## orthorhombic Cl2ORu [No. 71]
r2SCAN+rVV10 shifted to the HSE06 gap results
RI at 589 nm: 6.37

## tetragonal AuBr5Rb2 [No. 107]
r2SCAN+rVV10 shifted to the HSE06 gap results
RI at 589 nm: 1.53

## triclinic CCoO5 [No. 1]
r2SCAN+U+rVV10 shifted to the HSE06 gap results
n (λ = 589 nm, E at 42° to a): 1.61
n (λ = 589 nm, E at 49° to a): 1.75
index of refraction at 35° to the b-axis for a wavelength of 589 nm: 1.96

## monoclinic Cu2H2NaO10Se2 [No. 12]
r2SCAN shifted to the HSE06 gap results
n (λ = 589 nm, E at 24° to c): 1.91
n (λ = 589 nm, E at 54° to a): 2.24

## Rb2Tl2S3 [C2/m]
r2SCAN+rVV10 shifted to the HSE06 gap results
RI at 589 nm: 2.12

## rhombohedral NpO12Tl2W3 [No. 166]
r2SCAN shifted to the HSE06 gap results
no(589 nm): 2.29
refractive index along the c axis at 589 nm: 2.43

## BaLaMnTe4 [P21/m]
r2SCAN+rVV10 shifted to the HSE06 gap results
RI at 589 nm: 2.60

## monoclinic CrF8Rb2 [No. 12]
r2SCAN shifted to the HSE06 gap results
n (λ = 589 nm, E at 13° to a): 1.60
n (λ = 589 nm, E at 37° to c): 1.68

## ScPu2Br6 [C2/m]
r2SCAN+rVV10 shifted to the HSE06 gap results
RI at 589 nm: 1.35

## triclinic Cl8OsZn2 [No. 2]
r2SCAN+rVV10 shifted to the HSE06 gap results
n (λ = 589 nm, E at 4° to a): 0.77
index of refraction at 11° to the b-axis for a wavelength of 589 nm: 2.08
n (λ = 589 nm, E at 37° to c): 2.21

## monoclinic Mg2MnN2 [No. 12]
r2SCAN shifted to the HSE06 gap results
RI at 589 nm: 2.54

## BaSb [P-6m2]
r2SCAN+rVV10 shifted to the HSE06 gap results
RI at 589 nm: 3.17

## rhombohedral B2BiCaO6 [No. 148]
r2SCAN shifted to the HSE06 gap results
RI at 589 nm: 2.87
Δn (long-wavelength limit): 0.228
birefringence at 589 nm: 1.140
direct absorption onset at α = 1 μm⁻¹: 1.28 eV

## triclinic C14H15Cl2N3Zn [No. 2]
r2SCAN+rVV10 shifted to the HSE06 gap results
RI at 589 nm: 2.95

## monoclinic IrO6Sr3Zn [No. 15]
r2SCAN shifted to the HSE06 gap results
RI at 589 nm: 1.38

## trigonal IO8PaS2 [No. 164]
r2SCAN shifted to the HSE06 gap results
RI at 589 nm: 2.16